Be2Si3CN4 (space group P-4m2) was studied in HSE, where its magnetization M equals 0.00 Bohr magnetons per atom. Al2Si7As2 (space group R3m) was studied in r²SCAN, where its magnetization M equals 0.00 Bohr magnetons per atom. NaLi2Al3N12 (space group Pmn2_1) was studied in r²SCAN+rVV10, where its magnetization M equals 0.00 Bohr magnetons per atom. Within r²SCAN, Pd2SrGe (space group R-3m) is found to have a magnetization M of 0.00 Bohr magnetons per atom. SrSe3 (space group P4/n) was studied in r²SCAN+rVV10, where its magnetization M equals 0.00 Bohr magnetons per atom. Pb2GaIn (space group P2/c) was studied in r²SCAN, where its magnetization M equals 0.00 Bohr magnetons per atom. Within r²SCAN+rVV10, Zn2Ga9AlSiAs2Te11Se2 (space group P1) is found to have a magnetization M of 0.00 Bohr magnetons per atom. CdNaSb (space group Pbca) was studied in r²SCAN, where its magnetization M equals 0.00 Bohr magnetons per atom.